Calculated properties

compound; space group; functional; mean atomic volume [A^3/atom]
MgCdSe2; I-42d; r²SCAN+rVV10; 27
monoclinic O3PoSr; P21/c; DFT-r2SCAN; 17
orthorhombic intermetallic Pd2PtZn2; Cmmm; DFT-r2SCAN; 15
monoclinic intermetallic Ni2Cu5Zn2; Cm; DFT-r2SCAN; 12
monoclinic rubidium lead indium oxide Rb2PbIn2O6; C2/m; DFT-r2SCAN; 17
K2Cd2TeO6; C2/m; DFT-r2SCAN; 16
orthorhombic F5NSr4; Immm; DFT-r2SCAN; 18
Cr4AlSiC2; P-6m2; DFT-r2SCAN; 11